Calculated properties

A (10-10)-oriented film of HfNbCSn (thickness ≈ 8 Å) was studied in HISS, where its electronic density of states near the Fermi level (within about 0.2 eV) equals 0.477 states/eV per atom.
InLiSi2O6 pyroxene was studied in SevenNet-0 (machine-learned potential), where its enthalpy of formation equals -2.45 eV/atom.
Ni4Pt4Cu (I4/mmm) was studied in LDA, where its total magnetic moment per atom equals 0.34 Bohr magnetons per atom.
Within GFN1-xTB (tight binding), a Sb atom occupying a Sn lattice site in trigonal Pt2SnTiSe8 (#156) (1 of 4 replaced) (remark: doubtful: it relaxed to a cell whose proportions differ from the given one's by over 8%) is found to have an electronic density of states near the Fermi level (within about 0.4 eV) of 0.798 states/eV per atom.